Calculated properties

PBEsol ΔSCF on r2SCAN+rVV10 geometries predicts that a surface Ir atom (bonded to 9 Ir, and to Cl of the adsorbate; 1.2 Å below the adsorbate-free surface's top heavy atom; one of 3 alike) beside reacted SOCl2 (split into ClOS (on Ir and O) and Cl (on Ir)) on (2×2) phase of fcc-site O on Ir(111) at 1/4 ML coverage (at a coverage of 0.98/nm²) (remark: other products may be lower) has a BE(Ir 4f7/2) relative to the Fermi edge with single-line experimental calibration of 60.59 eV and a XPS chemical shift of Ir 4f7/2 from the substrate component of -0.22 eV.